Computed values

formula; case; method; remark; result
gas-phase oxidative addition Ru(chd)(CO)2 + H2S → RuH(chd)(SH)(CO)2; chd: 1,3-cyclohexadiene; ωB97X-D3(BJ); "a species has a lower, rearranged form; the path may end in a higher isomer of the product"; "ΔSr(T = 298 K, P = 1 bar) -157.4 J/(mol K); ΔZPE of reaction 9.1 kJ mol⁻¹"
zircon (ZrSiO4); N_O–P_Si center, defect charge -2, Cs point symmetry; HSE06 at r2SCAN's lattice; -; length of the defect's P-N bond 1.570 Å
amorphous-phase GeS2; reaction Ge-S + H2S → Ge-SH + H-S of one molecule with one Ge-S bond, for one representative 2.22 Å Ge–S bond, attacked Ge coordinated by 4 S, leaving S by 2 Ge, Ge–S–Ge angle 106°; transition-state theory on r2SCAN+rVV10; "not checked against measurements; a learned potential made the glass; no tunnelling or back reaction"; "common logarithm of the preexponential factor A in s⁻¹ (T = 25 °C, zero-point contribution included) 13.8; common logarithm of the rate constant in s⁻¹ at T = 400 °C, given a molecule neighboring the bond 2.4; log10 of the number of reactions per bond per second at 400 °C when equilibrated with the gas at 1 bar -2.4; common logarithm of the preexponential factor A in s⁻¹ (T = 400 °C, zero-point contribution included) 13.0; common logarithm of the rate constant in s⁻¹ at T = 900 °C, given a molecule neighboring the bond 6.6; log10 of the number of reactions per bond per second at 900 °C when equilibrated with the gas at 1 bar 1.0"
Si-terminated Mo3Si(110) with 8.9 Cl per nm² preadsorbed plus a further adsorbed Cl atom; 1.35 nm² surface supercell; rev-vdW-DF2; "this method missed its lab check on clean surfaces; the layer rearranges into a higher form than its reference, and a lower one may exist"; "E_ads (negative if bound) -2.15 eV; coverage-induced change in adsorption energy from the clean surface (positive if weaker) 1.19 eV"